Simulation summary

Ga4Al2P3As3 (P-4m2), +4.5% uniaxial strain along [100] by HSE06 -> theoretical bandgap energy 1.7 eV
Nb₅Ti (Cmmm), at 5 GPa by r²SCAN -> atomic volume 17 Å³ per atom